{"formula": "Lu2BaK7B15O30", "sg": "R32", "xc": "r2SCAN meta-GGA", "quadrupole coupling size (Lu) [MHz]": 530, "highest NQR line (Lu) [MHz]": 114}